DFT results

Task: estimate the hybrid DFT (HSE06) result for ordered Si0.5Sn0.5 (Pmm2).
Answer: calculated bandgap 0.36 eV

Q: What does hybrid DFT (HSE06) give for scheelite-type ThGeO4 (001) (14.3 Å slab)?
A: The calculated bandgap is 5.63 eV.

Measurements on bulk CdSe (wurtzite, P63mc) find a band gap of 1.73 eV (at Γ).
Q: What does HSE06+D3(BJ) give for wurtzite CdSe (10-10) (P63mc) (15.2 Å slab)?
A: The calculated bandgap is 1.88 eV.

Task: estimate the DFT (r2SCAN) result for calcium manganese silicide (CaMnSi) (P4/nmm).
Answer: calculated bandgap 0.00 eV

Q: What does hybrid DFT (HSE06) give for ZrNF (110) (F-43m) (9.1 Å slab)?
A: The calculated bandgap is 4.07 eV.

Q: What does hybrid DFT (HSE06) give for a freestanding sheet of GeSSe (P3m1) (1-layer)?
A: The calculated bandgap is 0.75 eV.

Q: What does HSE03 give for BaCeO2F2 (R3m)?
A: The calculated bandgap is 3.26 eV.

When bulk TaLiO3 (R3c) is measured, the band gap is 4.7 eV.
Q: What does HSE06@PBE give for ferroelectric TaLiO3 (11-20) (R3c) (5.1 Å slab)?
A: The calculated bandgap is 5.67 eV.